| crystal | symmetry | case | method | remark | result |
|---|---|---|---|---|---|
| gas-phase dissociation BMe2(PH3) → BMe(PH3) + CH3 | - | - | PBE0-D3(BJ)//ωB97X-D3(BJ) | not checked against measurements; a ground state's spin is unsure | 0 K bond dissociation energy 3.84 eV |
| reaction RuCp2* → Ru(Cp)* + (Cp)* on Ru(0001) precovered with 5.0 O per nm² | - | periodic surface cell of 1.59 square nanometres | RPBE//rev-vdW-DF2 | DFT didn't follow the whole path | transition-state energy relative to the gas-phase reactant 2.22 eV |
| reaction Rh(acac)(CO)2(g) + 3 NH3(g) → Rh(s) + 3 HCN(g) + 4 CO(g) + 13/2 H2(g) | - | acac: acetylacetonate | optB88-vdW//rev-vdW-DF2 | this method missed its lab check, putting depositions too far uphill | electronic reaction energy ΔE$_r$ 10.47 eV; Gibbs free energy change at 200 °C for gaseous reactants and products each at 1 bar 2.54 eV; Gibbs free energy change at 300 °C for gaseous reactants and products each at 1 bar 1.24 eV; Gibbs free energy change at 400 °C for gaseous reactants and products each at 1 bar -0.06 eV |
| single gas-phase pair of neutral Ru and Pt atoms | - | classical trajectories on the repulsive branch of the lowest potential curve found, at the stated c.m. energy | scalar-relativistic ωB97M-V | not checked against measurements | elastic momentum-transfer cross section Q$_m$ at 100 eV 4.96 Å²; elastic momentum-transfer cross section Q$_m$ at 300 eV 3.36 Å²; elastic momentum-transfer cross section Q$_m$ at 1000 eV 2.02 Å²; elastic momentum-transfer cross section Q$_m$ at 3000 eV 1.14 Å² |
| Si | No. 227 | Lomer dislocation, Burgers vector 1/2⟨110⟩, line along ⟨110⟩, glide plane (001), core structure: 5/7 ring, dipole array with cores 19 Å apart | dielectric-dependent r2SCAN hybrid on r2SCAN geometries | the same calculation in HSE06 missed its lab check; the crystal between the cell's cores is strongly sheared | highest occupied level relative to the bulk VBM (bulk band gap 1.14 eV) 0.23 eV; lowest unoccupied level relative to the bulk VBM (bulk band gap 1.14 eV) 0.91 eV |
| lattice diffusion of Ta in fcc Cu | - | - | r2SCAN | this method missed its lab check | Q (formation + migration) 1.89 eV |
| the reaction Co(Me-amd)2(g) + 4 SiH2I2(g) → CoSi2(s) + 2 CH3NC(CH3)NCH2(g) + 2 SiI4(g) + 5 H2(g) | - | Me-amd: N,N'-dimethylacetamidinate | rev-vdW-DF2 | this method missed its lab check, putting depositions too far uphill | electronic reaction energy ΔE$_r$ -0.15 eV; Gibbs free energy change at 200 °C for gaseous reactants and products each at 1 bar -2.40 eV; Gibbs free energy change at 300 °C for gaseous reactants and products each at 1 bar -2.77 eV; Gibbs free energy change at 400 °C for gaseous reactants and products each at 1 bar -3.16 eV |
| SiH$_3$N(CH$_2$)(CH$_3$) + CH$_4$ abstraction channel of the gas-phase SiH$_3$N(CH$_3$)$_2$ + CH$_3$ reaction | - | - | CCSD(T)//ωB97X-D3(BJ) | - | ΔH of reaction at 298 K -52.7 kJ mol⁻¹ |
| LuNiB$_4$ | No. 55 | after r2SCAN structural relaxation, unit cell with c < a < b | r2SCAN | - | ballistic-limit conductance per cross-sectional area, current crossing the (001) plane 0.587 ×10¹⁵ S/m²; ballistic-limit conductance per cross-sectional area, current crossing the (100) plane 0.413 ×10¹⁵ S/m²; ballistic-limit conductance per cross-sectional area, current crossing the (010) plane 0.299 ×10¹⁵ S/m²; ballistic-limit conductance per cross-sectional area, current crossing the (110) plane 0.384 ×10¹⁵ S/m²; ballistic-limit conductance per cross-sectional area, current crossing the (101) plane 0.552 ×10¹⁵ S/m²; ballistic-limit conductance per cross-sectional area, current crossing the (011) plane 0.573 ×10¹⁵ S/m² |
| the gas-phase dissociation Zr(MeCp)Me(OMe)⁺ → ZrMe(OMe) + MeCp⁺ | - | - | ωB97M-V//ωB97X-D3(BJ) | not checked against measurements; a ground state's spin is unsure | energy of dissociation at 0 K 6.93 eV |
| gaseous SH(OEt)⁻ | - | doublet, anion of: ethoxohydridosulfur | ωB97X-D3(BJ) | - | central atom–ligand distance d(S–H) 1.336 Å; S–O separation 2.387 Å; H-S-O bond angle 80 ° |
| a free-standing (101) film of 8 cation layers cut from polar orthorhombic (Pca21) Hf0.5Zr0.5O2 | - | polar axis c, Hf and Zr in alternate planes, at +3% biaxial strain, with 1 × (OH⁻ added on the positive face and H⁺ added on the negative face) per 39 Å² cell | HSE06 on r2SCAN+rVV10 geometries | this method missed its lab check; sensitive to the arrangement of H; the k-mesh can miss a band edge | ionisation energy I from bulk E$_v$ at the surface with positive bound charge 8.31 eV; IP (bulk VBM, P⁻ surface) 6.43 eV |
| AlEt3 adsorbed on a free monolayer of h-BN | - | molecular adsorption, coverage 0.74 nm⁻² | rev-vdW-DF2//r2SCAN+rVV10 | not checked against measurements; counts from the monomer, though the vapour can be largely dimers | adsorbate binding energy E$_b$ (more negative = stronger binding) -0.66 eV |
| single gas-phase pair of neutral Na and Ni atoms | - | lowest state found, referenced to the free atoms | scalar-relativistic CCSD(T) | not checked against measurements; less sure, as one determinant describes the pair poorly | interaction potential at an internuclear distance of 1 Å 47.41 eV |
| gas-phase dissociative electron attachment e⁻ + Fe(acac)2 → Fe(acac) + acac⁻ | - | acac: acetylacetonato | r2SCAN-D4//ωB97X-D3(BJ) | not checked against measurements; a ground state's spin is unsure | reaction threshold energy from thermochemistry at 0 K 2.20 eV |
| polar orthorhombic (Pca21) Hf0.5Zr0.5O2 with La on 6.25% of the cation sites, compensating vacancies on 1.56% of the O sites and uncompensated vacancies on 1.56% of the O sites | - | stress-free, one quasi-random Hf15Zr15La2O62 cell | r2SCAN+rVV10 | - | effective coordination number (ECN) of O 3.3; mean interatomic distance from O to its bonded neighbors 2.141 Å |